DFT results

| Compound | Symmetry | System | Method | Result |
|---|---|---|---|---|
| 3C-SiC | F-43m | interstitial C, 3C polytype, charge +1, spin 1/2, about D2 symmetry, nucleus: C with 1 C at 1.31 Å and 2 Si at 1.83 Å, part of the defect and with the most spin, mean of 2 alike | DD-PBE0 on HSE06 geometries | A_iso(¹³C) 14.9 MHz; dipolar ¹³C hyperfine coupling constant T (A∥ = a_iso + 2T) 38.3 MHz; atomic spin population (Voronoi partitioning) 0.343 electrons |
| C (carbon) | Fd3̄m | interstitial C paired with interstitial C (Cᵢ–Cᵢ), charge +1, spin 1/2, about C2h symmetry, nucleus: C with 4 C at 1.41 to 1.56 Å, 3.25 Å from the atom with the most spin, mean of 2 alike | HSE06 | A_iso(¹³C) 15.1 MHz; dipolar ¹³C hyperfine coupling constant T (A∥ = a_iso + 2T) 2.82 MHz; atomic spin population (Voronoi partitioning) 0.018 electrons; site-projected net spin of s character (PAW sphere) 0.002 electrons; spin-up minus spin-down p occupation in the atom's PAW sphere 0.013 electrons |